Task: estimate the r2SCAN on HSE06 geometries result for a pair made of a calcium substitutional on zirconium and a fluorine substitutional on oxygen in m-ZrO2 (charge 0, spin 1/2, on the O site with 3 Zr at a mean 2.09 Å, about C1 symmetry, nucleus: Ca with 1 F at 2.23 Å and 6 O at 2.26 to 2.40 Å, part of the defect, 2.36 Å from the atom with the most spin) (remark: this charge is never the stable one; the sign means little, as η is near 1).
Answer: ⁴³Ca quadrupolar coupling constant CQ 3.08 MHz